Simulation summary

Calculations on the (111) surface plane of Ca2NiSi3 (calcium nickel silicide) (space group Fmmm, no. 69) with r2SCAN meta-GGA (remark: on (111), N next to Ca, H to Ca and Ni) yield an Ea(NH3(g) dissociative adsorption, r2SCAN) of 0.30 eV, a dissociation barrier of adsorbed NH3 (r2SCAN) of 1.06 eV and a r2SCAN TS energy for NH3 dissociation relative to the gas-phase molecule and clean surface of 0.3 eV. Calculations on Sc2CO(10-10) surface (space group P-6m2, no. 187) with r2SCAN meta-GGA (remark: on the ScC side of (10−10), with the saddle 0.80 eV below the gas) yield an Ea(NH3(g) dissociative adsorption, r2SCAN) of 0.00 eV. Calculations on Sc3CSe2(01-12) surface (space group P-3m1, no. 164) with r2SCAN meta-GGA (remark: on (01−12), with the saddle 0.34 eV below the gas) yield an Ea(NH3(g) dissociative adsorption, r2SCAN) of 0.00 eV. Calculations on the (01-18) surface of YTa3C4 (space group R-3m) with r2SCAN meta-GGA (remark: on (01−18), with the saddle 0.27 eV below the gas) yield an Ea(NH3(g) dissociative adsorption, r2SCAN) of 0.00 eV.